| compound | system | theory | remark | thermodynamically stable charge state with E_F at the valence band maximum of amorphous InGa3Zn2O8 [e] | defect charge state with the Fermi level at the conduction band edge of amorphous InGa3Zn2O8 [e] |
|---|---|---|---|---|---|
| oxygen vacancy near the a-HfO2/a-InGa3Zn2O8 interface | 2.6 Å into the amorphous InGa3Zn2O8 from interface 2, at a site bonded to 1 Ga + 1 In + 1 Zn | HISS | one site in one model; shallow levels aren't counted; a lower structure may be missing | 2 | 0.00 |
| defect complex of an oxygen vacancy and an added hydrogen atom near the a-Al2O3/a-InGa3Zn2O8 heterointerface | 0.8 Å into the amorphous InGa3Zn2O8 from interface 2 | TASK | one site in one model; shallow levels aren't counted; the passivant doesn't stay bonded at the defect; includes a wider rearrangement of the stack | 3 | 1 |